First-principles data

CaAs2O6 [P-31m], neutral O vacancy (VO) | DFT (r2SCAN) | ΔM_tot per vacancy 0.00 μ_B
Bi3Te2S [P-3m1], neutral Te vacancy | r2SCAN+rVV10 | ΔM_tot per vacancy 0.00 μ_B
Al2PdFe2B2 [Cmmm], neutral Al vacancy (VAl) | DFT (r2SCAN) | ΔM_tot per vacancy 0.40 μ_B
Ni2Tl2O7 [Fd-3m], neutral O vacancy (VO) | DFT (r2SCAN) | ΔM_tot per vacancy 0.00 μ_B